First-principles data

[vdW-DF2] orthorhombic BAl3PSbAs2 in #38: orientationally averaged effective hole mass (harmonic average) = 0.228 m0
[rev-vdW-DF2] monoclinic ordered W0.5Mo0.5S0.25Te1.75 in #6, uniaxial strain ε = -1% along [100]: orientationally averaged effective hole mass (harmonic average) = 2.444 m0, strain energy per atom = 1.050 meV per atom, uniaxial normal stress (compression negative) = -1.318 GPa
[rSCAN] monoclinic HfGe2Si3N8 in #5 (remark: doubtful): orientationally averaged effective hole mass (harmonic average) = 1.595 m0
[rev-vdW-DF2] hexagonal ordered W0.25Mo0.75Te2 in #187, uniaxial strain ε = +3% along [1-100]: orientationally averaged effective hole mass (harmonic average) = 1.413 m0
[r²SCAN] monoclinic Si2GeN4 in #11, +3.6% shear deformation between [100] and [010]: orientationally averaged effective hole mass (harmonic average) = 1.115 m0, strain energy per atom = 3.933 meV per atom, stress in shear = 3.131 GPa
[LDA] monoclinic ordered Hf0.5Zr0.5Cl4 in #3, biaxially strained by -1% in the (100) plane (remark: doubtful): orientationally averaged effective hole mass (harmonic average) = 1.797 m0
[GGA-PBE] orthorhombic CuLiI2 in #31: orientationally averaged effective hole mass (harmonic average) = 0.697 m0
[r²SCAN] orthorhombic GaBN2 in #25 (remark: doubtful): orientationally averaged effective hole mass (harmonic average) = 0.707 m0
[GGA-PBEsol] monoclinic Ge6SeTe5 in #8 (remark: doubtful): orientationally averaged effective hole mass (harmonic average) = 0.132 m0
[LDA] trigonal Ge2As2Te5 in #164, biaxially strained by -0.8% in the (0001) plane (remark: doubtful: the gap is so narrow that the bands may be inverted): orientationally averaged effective hole mass (harmonic average) = 0.098 m0
[PBE+rVV10L] monoclinic ordered Sn0.1Si0.4Ge0.5 in #8, under uniaxial strain of +2.4% in the [001] direction, other dimensions fixed (remark: doubtful: the gap is so narrow that the bands may be inverted): orientationally averaged effective hole mass (harmonic average) = 0.094 m0
[revTPSS] tetragonal ordered Mg0.5Cd0.5GeP2 in #82, biaxially strained by +2.4% in the (001) plane: orientationally averaged effective hole mass (harmonic average) = 0.254 m0